gaseous Zn(C2H5)2, N2 bath gas at 100 Pa, reactant at 10 Pa by unimolecular rate theory on CCSD(T)//PBE0-D3(BJ) (remark: the same calculation in ωB97M-V missed its lab check on main-group rates; faster routes may be missing) -> lg(k/s⁻¹) at 100 °C, total for one-step unimolecular decomposition -14.1, lg(k/s⁻¹) at 200 °C, total for one-step unimolecular decomposition -8.4, lg(k/s⁻¹) at 300 °C, total for one-step unimolecular decomposition -4.7, lg(k/s⁻¹) at 400 °C, total for one-step unimolecular decomposition -2.1, decomposition temperature at a total one-step unimolecular rate of 0.01 s⁻¹ 400 °C